Compound, Space group, Case, Theory, Remark, Result
MgO, Fm-3m, "B on Mg's site next to interstitial H, charge +1, spin 1/2, about Cs symmetry, nucleus: H with 1 O at 1.15 Å, part of the defect, 1.56 Å from the atom with the most spin", PBEsol on HSE06 geometries, this charge is never the stable one, isotropic ¹H HFCC a_iso 203 MHz; T(¹H) (A∥ = A_iso + 2T) 39.0 MHz; N↑ − N↓ in the atom's Voronoi cell 0.255 electrons
ZnTe, F-43m, "F on Te's site, charge +1, F relaxed off the site, no free-carrier scattering, 1e20 defects/cm³, 300 K, relaxation-time approximation", r2SCAN + T-matrix and Boltzmann transport, this method missed its lab check on dopants that give free carriers; the defect's scattering is probably a little low, ν at 50% cumulative κL 0.86 THz; MFP at the 50% point of the phonon thermal conductivity accumulation function 140 nm
α-cristobalite SiO2(101) with 4.9 single silanols per nm², -, "band of the Hf-O stretch of OH bonded to Hf (mixed with the bend of OH bonded to Hf; the 3rd highest in wavenumber of 3 such; 2 modes per cell) at the reacting site before the step Hf-O-H* + SiCl4 → Hf-O-SiCl3* + HCl (earlier: HfCl4 binds at O-H and loses Cl as HCl, then H2O replaces the grafted group's Cl with OH, releasing HCl (three times)), 1.6 nm² cell", r2SCAN+rVV10, -, mean length of the bonds involved in the stretch 2.016 angstrom; longitudinal Cartesian force constant between the bonded atoms 15.1 eV/Å²; fraction of the band's vibrational character from the assigned motion 61 %
O vacancy near the interface of orthorhombic Hf0.5Zr0.5O2(100) on amorphous SiO2, -, "1.8 Å into the amorphous SiO2 from interface 1, total charge 0, reaction: Si-Si + HF → Si-F + H-Si", DFT-r2SCAN, one path at one site in one model; an end point may not be fully relaxed; may include a change elsewhere in the stack; the path dips below its end; the products have a lower arrangement; only H's modes are counted; not checked against measurements, "vibrational zero-point term in the forward activation barrier for ¹H -0.123 eV; zero-point energy of the transition state minus that of the reactant state, with deuterium -0.087 eV; ΔZPE‡_rev (H) -0.091 eV; ΔZPE of the reverse barrier with deuterium -0.064 eV; zero-point energy correction to the reaction energy, with hydrogen -0.032 eV; ZPE(final state) − ZPE(initial state), D isotope -0.022 eV"
zircon-type hafnium orthosilicate, -, "complex formed by fluorine replacing oxygen and nitrogen replacing oxygen, charge +1, spin 1/2, about Cs symmetry, nucleus: N with 1 Si at 1.74 Å and 2 Hf at 2.19 to 2.28 Å, part of the defect and with the most spin", DD-PBE0 on HSE06 geometries, -, isotropic ¹⁴N hfcc 23.5 MHz; nitrogen-14 anisotropic hyperfine parameter (A∥ − a)/2 39.2 MHz; quadrupolar coupling constant CQ for nitrogen-14 5.73 MHz; N↑ − N↓ in the atom's Voronoi cell 0.873 electrons
TiSi2O6 (amorphous), -, one CO2 molecule, PBE0-D3(BJ) on r2SCAN+rVV10 geometries, "not checked against measurements; a learned potential made the glass; for the intact gas, which may also react with the glass; in some cells counted from a lower form of the glass", "E_sol (most stable site, vs. free gas, < 0 if bound, median of 5 cells) -0.47 eV"
"hydroxylated monoclinic HfO2(-111), with 2.3 terminal OH and 2.3 bridging OH per nm²", -, "C atom (in C2H6Al; bonded to 3 H and Al, and to Hf of the surface) of the adsorbed product of the step O-H* + AlMe3 → O-AlMe2* + CH4, coverage 0.76 per nm²", r2SCAN on r2SCAN+rVV10 geometries, the product may have lower forms, "net Bader charge of the carbon atom in the ground state -0.73 e; q_Bader(C) with the core hole (hole charge included) -1.34 e; number of electrons gained by the adsorbate on core-hole formation from Bader analysis, which overestimates the charge transfer 0.15"
anatase TiO2, I41/amd, "N on O's site, net spin 2 μB at charge +3 and 1 μB at charge +2, in a metastable form at charge +3", HSE06 + one-dimensional multiphonon theory, "one charge is never the lowest (negative U); one vibration describes it poorly; the host also self-traps holes; such values missed their lab check badly, and real capture can be far faster", "hole capture cross-section σp at 300 K via direct multiphonon emission, defect charge q = +2 before capture 3.2e-17 cm²; hole capture cross-section σp at 150 K via direct multiphonon emission, defect charge q = +2 before capture 1.2e-17 cm²; hole capture cross-section σp at 450 K via direct multiphonon emission, defect charge q = +2 before capture 4.7e-17 cm²; hole capture coefficient Cp at 300 K by direct multiphonon capture, initial charge state +2 3.1e-10 cm³/s; thermal activation energy of σp near 300 K, hole capture by the defect in charge state +2 0.03 eV"
gas-phase addition pathway from RuO4 + HF to RuO3(OH)F, -, -, ωB97X-D3(BJ), "a species has a lower, rearranged form", 298 K reaction entropy at 1 bar -123.1 J/(mol K); zero-point vibrational energy contribution to the heat of reaction 11.6 kJ mol⁻¹
HfZrO4, Pc, "Mg on Hf's site next to interstitial H, net spin 1 μB at charge -2 and 0 μB at charge -3", HISS, one charge is never the lowest (negative U); the pair isn't bound at some charges; such values missed their lab check, "relaxation energy in charge state -2, from the equilibrium geometry of charge state -3 2.59 eV"
O vacancy near an interface of the Hf0.5Zr0.5O2/SiO2/Si(001) stack, -, "2.6 Å into amorphous SiO2 from interface 4, the lower (001) face of Si against SiO2, site bonded to 2 Si", HISS, one site in one model; includes a wider rearrangement of the stack; not converged with the cell's size; the same calculation in HSE06 missed its lab check, defect effective U parameter centered on charge state +1 -2.18 eV
bare Cu(111), -, "O atom (bonded to C and Ge, and to Cu of the surface; O-C 1.42 Å, O-Ge 2.03 Å, O-surface Cu 1.99 Å; one of 2 alike) of intact adsorbed Ge(OMe)4, coverage 1.14 per nm²", r2SCAN ΔSCF on r2SCAN+rVV10 geometries, "its lab check passed, but had no case like this; at best metastable, as a reacted form is lower", "EB(O 1s) (EF = 0, calibrated to one experimental line) 530.34 eV"
diffusion of the pair of substitutional As and a vacancy on Si sites along the Σ19 (331)[1-10] symmetric tilt grain boundary in diamond-cubic Si, -, charge state 0, DFT-r2SCAN, not checked against measurements, "migration activation energy Ea,m parallel to [1-10] 1.77 eV; migration activation energy Ea,m parallel to [11-6] 2.29 eV; excess migration barrier over bulk for the easiest direction 0.63 eV; migration barrier in the easiest direction minus the bulk's, plus the segregation energy -0.36 eV"
γ-InSe (R3m) with Br on 3.12% of the Se sites (5.3×10²⁰ cm⁻³), -, "bulk layered crystal, periodic array of neutral dopants, site beside 3 In (in its layer's upper half, along z), at the undoped r2SCAN+rVV10 lattice, site symmetry 3m, no spin-orbit coupling", HSE06 on r2SCAN+rVV10 geometries, "this method missed its lab check; another form is close in energy, and other methods may prefer it; the sampled k-points may miss some valleys", "optical band gap widening (undoped host, same electron concentration, jellium background) 0.901 eV; m*_opt (undoped host + jellium, same electron concentration) 0.328 m0; unscreened Drude plasma energy with the dopants replaced by jellium at the same free-electron density 1.49 eV"
single Ni interstitial in silicon-rich amorphous SiN:H with 13% H content, -, "εF = Eg/2, referenced to the VBM", PBEsol on r2SCAN geometries, not checked against measurements; the glass is a bond-switching model, q of the most stable charge state 0.00 e
polar Pca2_1 ZrO2(111) slab between the (0001) faces of two ruthenium electrodes shorted together, -, "10 cation planes thick, hcp Ru strained to fit the film, abrupt single-domain model, polarization counted from cubic fluorite, planes counted from the interface that the polarization points away from", r2SCAN+rVV10, not checked against measurements, cation–anion polar displacement along the film normal in cation plane 1 0.16 angstrom; cation–anion polar displacement along the film normal in cation plane 2 0.19 angstrom; cation–anion polar displacement along the film normal in cation plane 3 0.18 angstrom; cation–anion polar displacement along the film normal in cation plane 4 0.18 angstrom; cation–anion polar displacement along the film normal in cation plane 5 0.18 angstrom; cation–anion polar displacement along the film normal in cation plane 6 0.18 angstrom
amorphous InGaZnO4 surface model (OH coverage = 6.9 nm⁻²), -, "band of the Ga-O stretch of O bonded to Al, Ga and In (mixed with the symmetric In-O stretch of O bonded to Al, Ga and In; one mode per cell) at the reacting site after the step O-H* + O-AlMe2* → (O)2AlMe* + CH4 (earlier: AlMe3 monomer binds at O-H and loses Me as CH4), slab model with a cell area of 1.2 nm²", DFT-PBEsol, "such values missed their lab check in r2SCAN+rVV10; one small patch, and a learned potential made the glass; another conformer than in r2SCAN+rVV10; the product may have lower forms", harmonic frequency 491 1/cm
AlN (aluminum nitride), -, "gallium replacing aluminum, electrically neutral", r2SCAN + T-matrix, not checked against measurements, "lowest frequency of resonant phonon scattering, identified from phase shifts, sharp or broad 5.9 THz"
"cubic rocksalt (B1) AlN with indium and lutetium substituting 8.33% and 8.33% of the cations, respectively", -, "σ = 0, single SQS configuration, Al40In4Lu4N48", r2SCAN+rVV10, this method missed its lab check, E − Ewz 382.6 meV per formula unit
amorphous InGaZnO_x (In/Ga/Zn molar ratio 5/1/6), -, "O atom (of a hydroxyl; neighbours Zn at 1.94 Å (which has 4 O), In at 2.14 Å (5 O); H at 0.976 Å; 0.98 Å from the defect) at interstitial H (charge -1; as a hydroxyl; nearest metals Zn at 2.3 Å, In at 2.5 Å, Ga at 2.8 Å, In at 3.0 Å and Zn at 3.2 Å)", LAK ΔSCF on r2SCAN geometries, "a learned potential made the glass; it may ionize in a larger cell; metals trap two of the electrons, and in HSE06 such forms are almost never as stable as charge +1; includes a lasting rearrangement of the glass; without the cell's charged background, about 0.2 eV higher per unit of positive charge", O 1s binding energy relative to the average for oxygen in the defect-free film 1.46 eV
N2O* dissociation to NO* + N* on O/Rh(111) with 9.9 O atoms/nm², -, periodic surface cell of 1.01 square nanometres, harmonic transition-state theory on r2SCAN+rVV10//rev-vdW-DF2, "the same calculation in rev-vdW-DF2 missed its lab check on clean surfaces' barriers; the barrier may be far too high, as the path may not begin at the reactant's lowest pose; the layer rearranges into a higher form than its reference, and a lower one may exist; the search may have missed a lower arrangement of the layer; the saddle is mainly another motion than the bond's breaking; the slab's lower magnetic state isn't used", "decadic logarithm of the forward rate coefficient in s⁻¹ at 200 °C -5.1; decadic logarithm of the forward rate coefficient in s⁻¹ at 300 °C -2.3; decadic logarithm of the forward rate coefficient in s⁻¹ at 400 °C -0.4; log10 of the probability of reaction per impinging gas molecule at 300 °C, provided the layer does not block it -14.1"
the reaction Ni(tmeda)Cl2* + SiI3* → Ni(tmeda)Cl* + SiClI3* on Ni/Si-terminated NiSi(010) (axes b < a < c), -, tmeda: tetramethylethylenediamine, rev-vdW-DF2, the surface itself rearranges; a reactant or product has no intact minimum; further bonds break past the saddle, "dTS(Ni-Cl), breaking bond 2.58 angstrom; r(Cl···Si) of the newly forming bond in the transition structure 3.20 angstrom; magnitude of the imaginary frequency at the transition state in the rigid-slab approximation 36 1/cm; net Bader charge on the adsorbate in the activated complex -0.76 e; E_ZPE(TS) − E_ZPE(IS) 0.01 eV"
a shorted capacitor of polar (Pca21) HfO2 (111) between Co(0001) electrodes, -, "6 cation planes thick, hcp Co strained to fit the film, abrupt single-domain model, polarization counted from cubic fluorite", PBEsol on r2SCAN+rVV10 geometries, the same calculation in r2SCAN+rVV10 missed its lab check; an electrode reconstructed; includes any change in the interface's bonding, change in electron barrier height on polarisation reversal (pointing away from the electrode minus towards it) -0.09 eV
antiferroelectric PZO, -, "rhenium replacing lead, Wyckoff position 4h, coordinated by 8 O at 2.73 Å on average", DFT-HSE06, "spin-orbit coupling matters here, and is left out; less sure for a partly filled d or f shell; the host's gap is unsure", E(0/2-) - E_VBM 3.07 eV; E_CBM - E(0/2-) 0.86 eV; E(2-/3-) - E_VBM 3.08 eV; E_CBM - E(2-/3-) 0.84 eV